Simulation summary

1. loss of one H atom from adsorbed HCHO to the Ru(0001) surface, leaving HCO* and H*: harmonic transition-state theory on r2SCAN+rVV10//rev-vdW-DF2 (remark: the same calculation in rev-vdW-DF2 missed its lab check on barriers) log10 of the forward rate constant in s⁻¹ (200 °C) 13.0, log10 of the forward rate constant in s⁻¹ (300 °C) 13.1, log10 of the forward rate constant in s⁻¹ (400 °C) 13.1, log10 of the backward rate constant in s⁻¹ (300 °C, per site at unit coverages) 7.4, log10 of the reaction probability per collision from the gas (300 °C) 0.0
2. the reaction CH3C(O)CHCCH2* + O* → CH3C(O)CHCCH* + OH* on Mo(321): harmonic transition-state theory on optB88-vdW//rev-vdW-DF2 (remark: the same calculation in rev-vdW-DF2 missed its lab check on barriers) log10 of the forward rate constant in s⁻¹ (200 °C, per site at unit coverages) 0.9, log10 of the forward rate constant in s⁻¹ (300 °C, per site at unit coverages) 3.1, log10 of the forward rate constant in s⁻¹ (400 °C, per site at unit coverages) 4.6, log10 of the backward rate constant in s⁻¹ (300 °C, per site at unit coverages) 1.5